Calculated properties

Within DD-PBE0 on HSE06 geometries, a Si–vacancy defect pair (SiLa–VO) in hexagonal lanthanum(III) oxide [P-3m1] (q = +2, S = 1/2, 6-fold coordinated O site with a mean La–O distance of 2.73 Å, approximate Cs symmetry) is found to have a net spin on all the La atoms of 0.71 electrons, a net spin on all the O atoms of 0.29 electrons and a net spin on all the Si atoms of 0.00 electrons.